DFT results

Crystal	Space group	Functional	Atomic volume [Å3/atom]
rhombohedral WNb$_2$TaC$_4$	R3m, no. 160	DFT-PBE	11.1